Computed values

Within r²SCAN, ScRuIn [Cmcm] is found to have an unscreened free-carrier plasma energy ħω_p of 1.89 eV, a lowest principal unscreened plasma frequency of 1.62 eV, a first (lowest) plasmon energy of 13.11 eV, an opaque-surface solar absorptance α_sol of 46 %, a VLT (10 nm film) of 19 % and a width of the hyperbolic region of 0.00 eV.
Within r²SCAN, CaMgAuGa [Amm2, No. 38] is found to have a PDOS(E_F) of calcium 3d orbitals per eV per atom of Ca of 0.36, a PDOS(E_F) of gold 5d orbitals per eV per atom of Au of 0.053, a PDOS(E_F) of gallium 4s orbitals per eV per atom of Ga of 0.043 and a PDOS(E_F) of gallium 4p orbitals per eV per atom of Ga of 0.45.
Lu(OH)2Cl [P21/m] was studied in r²SCAN+rVV10, where its b-axis electron effective mass equals 0.77 m0, its m_e* at 7° from [101] equals 0.90 m0 and its m_e* at 11° from [10−1] equals 1.9 m0.
FeZn [Pmma, No. 51] was studied in r²SCAN, where its interband contribution to ε_2 at 3 eV equals 15 and its interband contribution to ε_2 at 5 eV equals 9.5.
Zr9Pd11 [I4/m, No. 87] was studied in r²SCAN, where its average Bader volume of Zr equals 14.0 Å3 and its average Bader volume of Pd equals 22.0 Å3.
PtCuZn3 [C2/c, No. 15] was studied in r²SCAN, where its NN Cu–Zn separation equals 2.63 Å and its NN Pt–Zn separation equals 2.65 Å.
CaMg2F6 [C2/m, No. 12] was studied in r²SCAN shifted to the HSE06 gap, where its threshold energy for direct absorption of 1 per micrometer equals 9.44 eV, its calculated absorption onset energy minus bandgap equals 0.09 eV, its threshold energy for direct absorption of 10 per micrometer equals 10.02 eV, its direct contribution to the absorption coefficient at 589 nm equals 0.00 per μm and its theoretical maximum power conversion efficiency of a 0.5 μm thick solar cell from direct absorption equals 0.0 %.
Within r²SCAN+U shifted to the HSE06 gap, MnTaNbO6 [P21212, No. 18] is found to have a threshold energy for direct absorption of 1 per micrometer of 3.72 eV, a calculated absorption onset energy minus bandgap of 0.06 eV, a threshold energy for direct absorption of 10 per micrometer of 3.81 eV, a direct contribution to the absorption coefficient at 589 nm of 0.00 per μm and a theoretical maximum power conversion efficiency of a 0.5 μm thick solar cell from direct absorption of 0.5 %.
Y4Nb2In3C3 [C2/c, No. 15] was studied in r²SCAN, where its ρλ along the worst axis equals 88.9 ×10⁻¹⁶ Ω m².
Within r²SCAN, MgAg6Ga5 [C2/m, No. 12] is found to have an average Bader volume of Mg of 6.2 Å3, an average Bader volume of Ag of 18.8 Å3 and an average Bader volume of Ga of 17.2 Å3.
Ca4Ni2Ga3 [C2/m] was studied in r²SCAN, where its cell volume per atom equals 22.5 A^3/atom.
CoP4O12 [P-1, No. 2] was studied in r²SCAN+U, where its elastic tensor component C44 equals 30.4 GPa, its elastic tensor component C55 equals 30.0 GPa, its elastic tensor component C66 equals 34.2 GPa, its elastic tensor component C14 equals -8.5 GPa, its elastic tensor component C15 equals -8.8 GPa and its elastic tensor component C16 equals 0.9 GPa.